brucite magnesium dihydroxide (using the r2SCAN-rVV10 relaxed structure) was studied in DFT-r2SCAN, where its high-frequency dielectric constant equals 2.53. In the lab, it shows an electronic permittivity of 2.5 (brucite, single crystal, along c, square of measured refractive index).

Within SCAN, ZB indium(III) arsenide is found to have an E_form of -0.33 eV atom⁻¹. Measurements on it find a formation enthalpy of -58.6 kJ/mol (298 K).